Simulation summary

PBE0-D3(BJ)//ωB97X-D3(BJ) run on gas-phase dissociative electron attachment e⁻ + Zr(NH2)2(NMe2)2 → Zr(NH2)2(NMe2) + NMe2⁻ (remark: not checked against measurements) finished: thermodynamic threshold energy at 0 K = 3.16 eV
r2SCAN-D4//ωB97X-D3(BJ) run on gas-phase ion-pair dissociation e⁻ + TiCl4(PH3) → TiCl3(PH3)⁺ + Cl⁻ + e⁻ (remark: not checked against measurements) finished: thermodynamic threshold energy at 0 K = 7.24 eV
ωB97M-V//ωB97X-D3(BJ) run on dissociative attachment of a free electron to LuH3 (gas phase, products LuH2⁻ and H) (remark: not checked against measurements) finished: thermodynamic threshold energy at 0 K = 2.21 eV
B2GP-PLYP-D3(BJ)//ωB97X-D3(BJ) run on the gas-phase dissociative ionization e⁻ + InCl3(NCMe) → InCl3 + MeCN⁺ + 2 e⁻, NCMe: acetonitrile (remark: not checked against measurements) finished: thermodynamic threshold energy at 0 K = 13.05 eV
PBE0-D3(BJ)//ωB97X-D3(BJ) run on dissociative (e,2e) reaction of gas-phase CHFCl leading to neutral CHCl and the F⁺ ion (remark: not checked against measurements; a ground state's spin is unsure) finished: thermodynamic threshold energy at 0 K = 22.48 eV
r2SCAN-D4//ωB97X-D3(BJ) run on electron-impact fragmentation of Ga(CF3)3 gas into the anion Ga(CF3)2⁻ and the cation CF3⁺ (remark: not checked against measurements) finished: thermodynamic threshold energy at 0 K = 9.17 eV
B2GP-PLYP-D3(BJ)//ωB97X-D3(BJ) run on gas-phase dissociative electron attachment e⁻ + Zr(MeCp)2Me(OMe) → Zr(MeCp)2Me⁻ + OCH3 (remark: not checked against measurements; a ground state's spin is unsure) finished: thermodynamic threshold energy at 0 K = 4.17 eV
r2SCAN-D4//ωB97X-D3(BJ) run on gas-phase ion-pair dissociation e⁻ + SiH2Br2 → SiHBr2⁺ + H⁻ + e⁻ (remark: not checked against measurements) finished: thermodynamic threshold energy at 0 K = 10.66 eV